| crystal | symmetry | method | result |
|---|---|---|---|
| rhombohedral Pd$_{6}$BP | R-3 | r²SCAN | bare conduction-electron plasma energy E$_{p}$ 3.36 eV; smallest principal value of unscreened ħω_p 3.29 eV; negative of the ratio of the real to the imaginary part of the permittivity at 633 nm 0.13; absorptance averaged over the solar spectrum in the opaque limit 44 %; luminous transmittance of a 10 nm thick film 30 %; energy width ΔE of the hyperbolic window 0.00 eV |
| Cr2Ni9Zn | P4/mmm | r²SCAN | bare conduction-electron plasma energy E$_{p}$ 3.18 eV; smallest principal value of unscreened ħω_p 2.74 eV; first (lowest) plasmon energy 11.60 eV; negative of the ratio of the real to the imaginary part of the permittivity at 633 nm 0.49; absorptance averaged over the solar spectrum in the opaque limit 31 %; luminous transmittance of a 10 nm thick film 14 % |
| cubic Rh$_{7}$In | Fm-3m | r²SCAN | bare conduction-electron plasma energy E$_{p}$ 7.30 eV; negative of the ratio of the real to the imaginary part of the permittivity at 633 nm 1.4; absorptance averaged over the solar spectrum in the opaque limit 20 %; luminous transmittance of a 10 nm thick film 17 %; average imaginary part of the interband relative permittivity (800–2500 nm) 60 |
| orthorhombic ScNiGa$_{3}$ | Pnma | r²SCAN | bare conduction-electron plasma energy E$_{p}$ 3.60 eV; smallest principal value of unscreened ħω_p 2.40 eV; first (lowest) plasmon energy 14.83 eV; absorptance averaged over the solar spectrum in the opaque limit 43 %; luminous transmittance of a 10 nm thick film 24 %; energy width ΔE of the hyperbolic window 0.00 eV |
| YPt4 | Imma | r²SCAN | bare conduction-electron plasma energy E$_{p}$ 4.30 eV; smallest principal value of unscreened ħω_p 2.82 eV; first (lowest) plasmon energy 12.10 eV; negative of the ratio of the real to the imaginary part of the permittivity at 633 nm 0.22; absorptance averaged over the solar spectrum in the opaque limit 37 %; luminous transmittance of a 10 nm thick film 19 % |
| orthorhombic MgPtTe$_{2}$ | Immm | r2SCAN+rVV10 | bare conduction-electron plasma energy E$_{p}$ 1.52 eV; smallest principal value of unscreened ħω_p 1.02 eV; first (lowest) plasmon energy 0.63 eV; interband absorption onset energy 1.62 eV; width of the transparency window above the plasmon 0.99 eV; absorptance averaged over the solar spectrum in the opaque limit 62 % |
| Mn3Al | Fm-3m | r²SCAN | bare conduction-electron plasma energy E$_{p}$ 4.40 eV; first (lowest) plasmon energy 15.20 eV; absorptance averaged over the solar spectrum in the opaque limit 50 %; luminous transmittance of a 10 nm thick film 42 %; average imaginary part of the interband relative permittivity (800–2500 nm) 22 |
| orthorhombic CaPt$_{2}$Si$_{4}$ | Pnma | r²SCAN | bare conduction-electron plasma energy E$_{p}$ 1.95 eV; smallest principal value of unscreened ħω_p 1.65 eV; first (lowest) plasmon energy 18.77 eV; absorptance averaged over the solar spectrum in the opaque limit 50 %; luminous transmittance of a 10 nm thick film 21 %; energy width ΔE of the hyperbolic window 0.00 eV |
| orthorhombic SrNiZn$_{2}$Ga | Imm2 | r²SCAN | bare conduction-electron plasma energy E$_{p}$ 5.17 eV; smallest principal value of unscreened ħω_p 4.41 eV; first (lowest) plasmon energy 11.99 eV; negative of the ratio of the real to the imaginary part of the permittivity at 633 nm 0.43; absorptance averaged over the solar spectrum in the opaque limit 35 %; luminous transmittance of a 10 nm thick film 32 % |
| orthorhombic CaCuGa | Imm2 | r²SCAN | bare conduction-electron plasma energy E$_{p}$ 4.13 eV; smallest principal value of unscreened ħω_p 3.05 eV; first (lowest) plasmon energy 12.64 eV; negative of the ratio of the real to the imaginary part of the permittivity at 633 nm 0.36; absorptance averaged over the solar spectrum in the opaque limit 38 %; luminous transmittance of a 10 nm thick film 25 % |
| tetragonal YScPtAu | P4mm | r²SCAN | bare conduction-electron plasma energy E$_{p}$ 5.98 eV; smallest principal value of unscreened ħω_p 5.56 eV; first (lowest) plasmon energy 11.67 eV; negative of the ratio of the real to the imaginary part of the permittivity at 633 nm 0.57; absorptance averaged over the solar spectrum in the opaque limit 39 %; luminous transmittance of a 10 nm thick film 53 % |
| orthorhombic Y$_{3}$Cu$_{4}$Si$_{4}$ | Immm | r²SCAN | bare conduction-electron plasma energy E$_{p}$ 3.73 eV; smallest principal value of unscreened ħω_p 3.17 eV; first (lowest) plasmon energy 15.56 eV; negative of the ratio of the real to the imaginary part of the permittivity at 633 nm 0.07; absorptance averaged over the solar spectrum in the opaque limit 47 %; luminous transmittance of a 10 nm thick film 42 % |